1. a shorted capacitor of polar (Pca21) Hf0.5Zr0.5O2 (001) between W(110) electrodes, 8 cation planes thick, ordered alloy, bcc W strained to fit the film, abrupt single-domain model, polarization counted from cubic fluorite, with V in place of all the outermost cations and 1/2 O added for each outermost cation at its top interface, polarized away from the top interface, at the interface that the polarization points toward: r2SCAN+rVV10 (remark: not checked against measurements) areal density of contacts from the film's Hf to the electrode's W 15.1 per nm², shortest length of contacts from the film's Hf to the electrode's W 2.86 Å, mean length of contacts from the film's Hf to the electrode's W 3.31 Å